Al at the Σ5 (210)[001] symmetric tilt grain boundary in fcc Ir, one solute atom per 0.83 nm²
functional: DFT-r2SCAN
remark: this method missed its lab check
segregation energy from a substitutional site in bulk Ir (negative if bound) (most stable site): -0.41 eV